We ran HSE06 on r2SCAN geometries on an O atom (bonded to 1 In, 1 Ga and 2 Zn; 3.19 Å from the defect) at interstitial H (charge -1; as a hydroxyl; nearest metals Ga at 2.4 Å, Ga at 2.5 Å, Zn at 2.8 Å, Ga at 2.9 Å and Ga at 3.1 Å) in InGaZnO₄ with an amorphous structure (remark: such values missed their lab check; a learned potential made the glass; metals trap two of the electrons, and in HSE06 such forms are almost never as stable as charge +1) and found that its ¹⁷O quadrupole coupling C_Q (eQV_zz/h) is 2.78 MHz.